Task: estimate the r²SCAN result for migration of the Cl interstitial in W (Im-3m) (remark: not checked against measurements).
Answer: classical energy barrier to three-dimensional migration (no ZPE) 0.18 eV and zero-point-corrected energy barrier to three-dimensional migration 0.16 eV

Task: estimate the harmonic transition-state theory on r²SCAN+rVV10//rev-vdW-DF2 result for the reaction Ti(CH3NCH2)* → Ti* + CH3NCH2* on Si/Ti-terminated Ti5Si3(0001) (remark: the same calculation in rev-vdW-DF2 missed its lab check on barriers; run without spin, with rev-vdW-DF2's change with spin added; the program warned about an electronic state).
Answer: log10 of the backward rate constant in site⁻¹ s⁻¹ at 300 °C and unit coverages 9.4

Task: estimate the optB88-vdW//r²SCAN+rVV10 result for the reaction O-H* + SiH2(NEt2)2 → O-SiH2(NEt2)* + HNEt2 (SiH2(NEt2)2 = bis(diethylamino)silane) at a full inhibitor layer of (dimethylamino)trimethylsilane (bound by SiMe3(NMe2) + H* → SiC3H9* + C2H7N; 0.7 per nm²) on methylated amorphous SiO2 (a model of SiOCH), with 2.8 Si-CH3 and 1.4 OH per nm² (1.45 nm² cell) (remark: not checked against measurements; a higher saddle may lie on the way; an unconfirmed saddle; one patch of a glass that a learned potential made; the slab may have a lower form).
Answer: ETS relative to the separated reactants -0.10 eV, energy barrier with respect to the adsorbed state 0.98 eV and ΔETS = ETS(with inhibitor) − ETS(without inhibitor), best site on each surface 0.78 eV

Task: estimate the DD-r²SCAN result for a defect pair of the H interstitial and the H interstitial in baddeleyite-type HfO2 (spin magnetic moments of 0 and 1 μB in charge states 0 and -1, respectively) (remark: one charge is never the lowest (negative U); one vibration describes it poorly; such values missed their lab check).
Answer: SHR in charge state 0, from the geometry of charge state -1 20, effective vibrational quantum ħΩ at charge 0 along the generalized coordinate Q between charge states 0 and -1 83 meV and effective vibrational quantum ħΩ at charge -1 along the generalized coordinate Q between charge states 0 and -1 67 meV

Task: estimate the LAK on r²SCAN geometries result for R3m-phase InGaZnO4 doped on the In site at La/(La + In) = 25 at.% (3.1×10²¹ La atoms/cm³) (host crystal with unmixed Ga and Zn layers at its undoped r2SCAN lattice constants, regularly spaced neutral dopants, without spin-orbit effects) (remark: not checked against measurements).
Answer: energy shift of the top of the valence band on doping, with the cores of the host atoms lined up 0.001 eV, unfolded spectral weight of the valence band maximum 96 %, lanthanum character of the valence band edge 0.3 %, ΔE_CBM (doped minus undoped, host cores aligned) 0.334 eV, spectral weight retained by the conduction band edge 87 % and La contribution to the conduction band minimum 0.7 %

Task: estimate the r²SCAN-D4//ωB97X-D3(BJ) result for the gas-phase ion-pair formation e⁻ + Ge(OMe)2 → Ge(OMe)⁺ + OCH3⁻ + e⁻ (remark: not checked against measurements).
Answer: minimum energy thermochemically required for the reaction at 0 K 8.95 eV

Task: estimate the vdW-DF2 result for MeSH adsorbed on bare θ-TaN(0001), ending in Ta (intact molecule, surface coverage 1.12 nm^-2) (remark: the surface is metastable, as it has a lower form; at best metastable, as a reacted form is lower in r2SCAN+rVV10).
Answer: shortest interfacial S-Ta bond, adsorbate S to substrate Ta 2.54 Å

Q: What does LAK on r²SCAN geometries give for an O atom (bonded to 2 In and 1 Zn; 3.38 Å from the defect) at an O vacancy holding two H (charge +2; as one H on metal and a hydroxyl; the missing O was bonded to 2 In and 1 Ga; nearest metals Ga at 1.7 Å, In at 2.0 Å, In at 2.4 Å, Ga at 3.3 Å and Zn at 3.8 Å) in amorphous InGaZnO4 of low density (4.75 g/cm³) (remark: such values missed their lab check; a learned potential made the glass)?
A: The ¹⁷O quadrupolar coupling constant C_Q is 3.76 MHz.

Q: What does PBEsol ΔSCF on HSE06 geometries give for the mean line of the regular Si atoms inside the Si0.25Ge0.75 in a stack of relaxed-Si0.25Ge0.75(001)/SiO2 heterostructure (remark: one small model of the interface; the alloy is an ordered stand-in)?
A: The binding energy Eb of silicon 2p electrons from the top of the Si0.25Ge0.75 valence band, anchored to one experimental line is 100.13 eV.

Q: What does GGA-PBEsol give for Al-doped t-Hf0.5Zr0.5O2 (P42/nmc) with 6.25% cation substitution, 1.56% charge-compensating and 3.12% uncompensated O vacancies per O site (zero pressure, one Hf15Zr15Al2O61 SQS) (remark: not checked against measurements)?
A: The shortest lattice parameter of the pseudocubic cell is 5.032 Å, the intermediate pseudocubic lattice constant is 5.037 Å and the longest pseudocubic lattice parameter is 5.150 Å.

Q: What does RPBE give for O vacancy in the vicinity of the a-SiO2/a-Al2O3 interface (0.6 Å into the amorphous Al2O3 from interface 1, total charge 0, reaction: the O vacancy + H2 → 2 H on its cations) (remark: one path at one site in one model; not checked against measurements)?
A: The initial-state energy on the reaction path, measured from the bare neutral site and isolated H2 is 1.13 eV, the relative energy of the transition state (zero: separated neutral site and H2 gas molecule) is 1.71 eV and the energy of the reaction-path end point relative to the neutral site and H2 at infinite separation is 0.03 eV.

Q: What does ωB97M-V//ωB97X-D3(BJ) give for RhOCl⁺ → RhO⁺ + Cl (gas phase) (remark: not checked against measurements; a ground state's spin is unsure)?
A: The ΔE of dissociation at 0 K is 1.79 eV.

Q: What does r²SCAN with spin–orbit coupling + Boltzmann transport with a constant mean free path give for SrPdCd2 (Cmcm) (structure optimized with r2SCAN, axes chosen so that b > c > a) (remark: not checked against measurements)?
A: The three-axis-averaged transverse orbital Δρ/ρ(0) at Bℓ = 100 T nm (ℓ the mean free path) is 3.2 %, the three-axis-averaged transverse orbital Δρ/ρ(0) at Bℓ = 1000 T nm (ℓ the mean free path) is 75 %, the orbital LMR at B × MFP = 100 T nm (mean of three axes) is 1.1 % and the orbital LMR at B × MFP = 1000 T nm (mean of three axes) is 19 %.

Q: What does r²SCAN give for an In atom (bonded to 5 O and 1 H; to 5 O without the defect; 1.88 Å from the defect) at interstitial H (charge -1; as H on metal; nearest metals Zn at 1.8 Å, In at 1.9 Å, Zn at 2.4 Å, In at 3.3 Å and Zn at 3.4 Å) in amorphous oxide with a metal composition of In:Ga:Zn = 2:1:2 (remark: not checked against measurements; a learned potential made the glass; usually not the lowest form at this charge; without the cell's charged background, about 0.2 eV higher per unit of positive charge; with the core hole its sign may differ)?
A: The In 1s binding energy shift in the initial-state approximation, relative to the In mean in the pristine film is 0.08 eV and the defect-induced initial-state shift in the In 1s binding energy of the same atom is -0.12 eV.

Task: estimate the GGA-PBEsol result for Mo (Im-3m) (under uniaxial tension along [211], all other stress components relaxed) (remark: not checked against measurements).
Answer: critical engineering strain εc at peak tensile stress 19.1 %

Q: What does transition-state theory on rev-vdW-DF2//r²SCAN+rVV10 give for the reaction [C5H7O2]* + HfCp2Cl2 → Cl* + [C5H7O2]Hf(C5H5)2Cl (HfCp2Cl2 = dichlorobis(cyclopentadienyl)hafnium) at a full inhibitor layer of acetylacetone (enol) (bound by Hacac + NH2* → C5H7O2* + NH3; 3.4 per nm²) on amorphous Si3N4 film surface with NH2 and NH site densities of 4.3 and 4.3 nm⁻², respectively (1.16 nm² periodic slab, gas held at 10 Pa) (remark: not checked against measurements; from a constrained structure, not a true saddle; its edge-sharing tetrahedra may be unusually reactive; one patch of a glass that a learned potential made; the final products' energy is unknown; the slab has a lower form; with estimated vibrations)?
A: The log10 of net reaction events per site per second at 150 °C, disregarding competing reactions is -62.6, the log10 of net reaction events per site per second at 250 °C, disregarding competing reactions is -51.1 and the log10 of net reaction events per site per second at 350 °C, disregarding competing reactions is -43.3.